Calculated properties

* initially bare α-quartz SiO2(0001), closed by siloxane bridges, after adsorbing 7.0 HCl per nm², 1.44 nm² cell: HSE06//r²SCAN+rVV10 (remark: a rebuilt layer, which a real surface needn't reach) valence band edge of the top half of the slab, referenced to the vacuum level -8.89 eV, lowest unoccupied eigenvalue of the upper half of the slab, aligned to the vacuum level -1.44 eV
* clean InP(110) surface after uptake of 4.1 F atoms/nm², periodic surface cell, 1.47 nm² in area: HSE06//r²SCAN+rVV10 (remark: a rebuilt layer, which a real surface needn't reach; r2SCAN+rVV10 missed its lab check on level shifts) valence band edge of the top half of the slab, referenced to the vacuum level -5.72 eV, lowest unoccupied eigenvalue of the upper half of the slab, aligned to the vacuum level -3.84 eV
* initially bare bixbyite Y2O3(111), after replacing 1.5 O per nm² by 2 Cl each, 1.94 nm² cell: HSE06//r²SCAN+rVV10 valence band edge of the top half of the slab, referenced to the vacuum level -7.63 eV, lowest unoccupied eigenvalue of the upper half of the slab, aligned to the vacuum level -1.92 eV
* a rearranged form of bare β-Ga2O3(010), after adsorbing 10.2 HCl per nm², 1.37 nm² cell: r²SCAN+rVV10 (remark: a rebuilt layer, which a real surface needn't reach) valence band edge of the top half of the slab, referenced to the vacuum level -7.93 eV, lowest unoccupied eigenvalue of the upper half of the slab, aligned to the vacuum level -3.97 eV
* originally adsorbate-free β-Si₃N₄(101̄0) with 3.0 × 10¹⁴ N atoms/cm² each replaced by 3 Cl, periodic surface cell, 1.32 nm² in area: r²SCAN+rVV10 (remark: a rebuilt layer, which a real surface needn't reach; this coverage is unstable against its neighbours, or a lower structure was missed) valence band edge of the top half of the slab, referenced to the vacuum level -6.97 eV, lowest unoccupied eigenvalue of the upper half of the slab, aligned to the vacuum level -2.51 eV
* fluorinated monoclinic ZrO2(001), with 7.5 bridging F per nm², 1.07 nm² cell: HSE06//r²SCAN+rVV10 valence band edge of the top half of the slab, referenced to the vacuum level -8.93 eV, lowest unoccupied eigenvalue of the upper half of the slab, aligned to the vacuum level -3.36 eV
* a-HfO₂, surface OH number density = 6.7 per nm², periodic surface cell, 1.20 nm² in area: HSE06//r²SCAN+rVV10 (remark: one patch of a glass that a learned potential made) valence band edge of the top half of the slab, referenced to the vacuum level -6.37 eV, lowest unoccupied eigenvalue of the upper half of the slab, aligned to the vacuum level -1.06 eV
* hydroxylated wurtzite ZnO(0001), with 5.6 bridging OH per nm², after replacing 1.8 OH per nm² by F, 1.08 nm² cell: HSE06//r²SCAN+rVV10 (remark: the polar slab has an unscreened field) valence band edge of the top half of the slab, referenced to the vacuum level -5.84 eV, lowest unoccupied eigenvalue of the upper half of the slab, aligned to the vacuum level -2.94 eV
* clean GaN(101̄0) slab, periodic surface cell, 0.99 nm² in area: HSE06//r²SCAN+rVV10 valence band edge of the top half of the slab, referenced to the vacuum level -6.27 eV, lowest unoccupied eigenvalue of the upper half of the slab, aligned to the vacuum level -3.46 eV
* initially bare rutile TiO2(110), after adsorbing 5.2 HCl per nm², 1.15 nm² cell: r²SCAN+rVV10 (remark: a rebuilt layer, which a real surface needn't reach; sensitive to the slab's thickness) valence band edge of the top half of the slab, referenced to the vacuum level -7.60 eV, lowest unoccupied eigenvalue of the upper half of the slab, aligned to the vacuum level -5.52 eV
* (0001)-oriented AlN with NH₂ (θ = 0.75) and NH₃ (θ = 0.25) on separate top Al atoms, after F-for-NH₂ substitution at an areal density of 6.0 × 10¹⁴ cm⁻², periodic surface cell, 1.00 nm² in area: r²SCAN+rVV10 (remark: the polar slab has an unscreened field) valence band edge of the top half of the slab, referenced to the vacuum level -5.73 eV, lowest unoccupied eigenvalue of the upper half of the slab, aligned to the vacuum level -1.49 eV
* hydroxylated bixbyite In2O3(111), with 3.4 bridging OH per nm², periodic surface cell, 1.78 nm² in area: HSE06//r²SCAN+rVV10 valence band edge of the top half of the slab, referenced to the vacuum level -6.43 eV, lowest unoccupied eigenvalue of the upper half of the slab, aligned to the vacuum level -3.70 eV
* Cl-terminated Si(111) surface, one Cl atop each top Si atom, after F substitution of 5.2 Cl nm⁻², periodic surface cell, 1.15 nm² in area: HSE06//r²SCAN+rVV10 (remark: r2SCAN+rVV10 missed its lab check on level shifts) valence band edge of the top half of the slab, referenced to the vacuum level -6.74 eV, lowest unoccupied eigenvalue of the upper half of the slab, aligned to the vacuum level -5.12 eV
* Si₀.₅Ge₀.₅(100)-(2×1), with one H on each dimer atom, after replacing 3.3 H per nm² by Br, periodic surface cell, 1.23 nm² in area: r²SCAN+rVV10 (remark: one random arrangement of the alloy; this method missed its lab check on level shifts) valence band edge of the top half of the slab, referenced to the vacuum level -5.63 eV, lowest unoccupied eigenvalue of the upper half of the slab, aligned to the vacuum level -4.24 eV
* 4H-SiC(0001), with one H on each top Si atom, after adsorbing 12.2 H per nm², periodic surface cell, 0.98 nm² in area: r²SCAN+rVV10 (remark: a rebuilt layer, which a real surface needn't reach; on the hexagonally stacked one of this polytype's two terraces; this method missed its lab check on level shifts) valence band edge of the top half of the slab, referenced to the vacuum level -6.16 eV, lowest unoccupied eigenvalue of the upper half of the slab, aligned to the vacuum level -3.01 eV
* a rearranged form of amorphous Al2O3 with F, after adsorbing 7.2 HF per nm², 1.11 nm² cell: HSE06//r²SCAN+rVV10 (remark: a rebuilt layer, which a real surface needn't reach; one patch of a glass that a learned potential made) valence band edge of the top half of the slab, referenced to the vacuum level -9.33 eV, lowest unoccupied eigenvalue of the upper half of the slab, aligned to the vacuum level -2.84 eV